{"compound": "LaIrGa6", "space_group": "No. 123", "method": "r2SCAN meta-GGA", "spectral extent of optical hyperbolicity [eV]": 0.00, "mean interband ε″ (800–2500 nm)": 40}
{"compound": "Ti3Al5", "space_group": "No. 139", "method": "r2SCAN meta-GGA", "spectral extent of optical hyperbolicity [eV]": 0.00, "mean interband ε″ (800–2500 nm)": 30}
{"compound": "TiPd", "space_group": "No. 123", "method": "r2SCAN meta-GGA", "spectral extent of optical hyperbolicity [eV]": 0.00, "mean interband ε″ (800–2500 nm)": 35}
{"compound": "Ba4AgZn3", "space_group": "No. 25", "method": "r2SCAN meta-GGA", "spectral extent of optical hyperbolicity [eV]": 0.00, "mean interband ε″ (800–2500 nm)": 30}
{"compound": "Y6Ge2Te3Se", "space_group": "No. 12", "method": "r²SCAN+rVV10", "spectral extent of optical hyperbolicity [eV]": 0.01, "mean interband ε″ (800–2500 nm)": 4.1}
{"compound": "Sr2RhPtIn4", "space_group": "No. 38", "method": "r2SCAN meta-GGA", "spectral extent of optical hyperbolicity [eV]": 0.00, "mean interband ε″ (800–2500 nm)": 28}
{"compound": "La3Si2", "space_group": "No. 71", "method": "r2SCAN meta-GGA", "spectral extent of optical hyperbolicity [eV]": 0.00, "mean interband ε″ (800–2500 nm)": 30}
{"compound": "HoAl3", "space_group": "No. 166", "method": "r2SCAN meta-GGA", "spectral extent of optical hyperbolicity [eV]": 0.00, "mean interband ε″ (800–2500 nm)": 41}
{"compound": "MgCuAl", "space_group": "No. 74", "method": "r2SCAN meta-GGA", "spectral extent of optical hyperbolicity [eV]": 0.00, "mean interband ε″ (800–2500 nm)": 54}
{"compound": "Mg8AgAu2", "space_group": "No. 71", "method": "r2SCAN meta-GGA", "spectral extent of optical hyperbolicity [eV]": 0.00, "mean interband ε″ (800–2500 nm)": 37}
{"compound": "Ba3Ag2Zn2", "space_group": "No. 71", "method": "r2SCAN meta-GGA", "spectral extent of optical hyperbolicity [eV]": 0.00, "mean interband ε″ (800–2500 nm)": 32}
{"compound": "Ca5Ga2Al3Sn", "space_group": "No. 187", "method": "r2SCAN meta-GGA", "spectral extent of optical hyperbolicity [eV]": 0.00, "mean interband ε″ (800–2500 nm)": 26}